DFT results

crystal; space group; theory; splitting of the top two valence bands [eV]
Bi2O2(SeO4); Ccce; DFT-r2SCAN; 0.00
La2O6W; P21/c; DFT-r2SCAN; 0.00
C11H10Br2O3; P21; r2SCAN+rVV10; 0.02
BiRh2SbTi2; Pm; DFT-r2SCAN; 0.00
P3Ru; P-1; DFT-r2SCAN; 0.18
fergusonite thulium niobate; -; DFT-r2SCAN; 0.11
BaNNb3O7; Cm; DFT-r2SCAN; 0.55
O8RbSe2Tb; P-3; DFT-r2SCAN; 0.00
SrCuInS3; P21/m; DFT-r2SCAN; 0.32
Ba2CaPo3; P-3m1; r2SCAN+rVV10; 0.00
Cu2GaAlSe4; I-42m; DFT-r2SCAN; 0.00
K2Na2ThO4; C2/m; DFT-r2SCAN; 0.24
C8H8N18O8; P-1; r2SCAN+rVV10; 0.29
NaBeAsO4; I-4; DFT-r2SCAN; 0.00
Mg3O6Se; R-3; DFT-r2SCAN; 0.12
FLu3O12Se4; P63; DFT-r2SCAN; 0.00
wurtzite ZnO; P63mc; DFT-r2SCAN; 0.00
Y5O4F7; C2; DFT-r2SCAN; 0.08
BiCl2LaO2; P4mm; DFT-r2SCAN; 0.46
tin(II) thiocyanate (Sn(SCN)2); P-1; r2SCAN+rVV10; 0.01
lanthanum tantalate (LaTaO4); Pbca; DFT-r2SCAN; 0.00
CsLi2BiI6; R-3; r2SCAN+rVV10; 0.04
Tl2MgGeSe4; I-42m; r2SCAN+rVV10; 0.66
BrCdLiS; P3m1; r2SCAN+rVV10; 0.00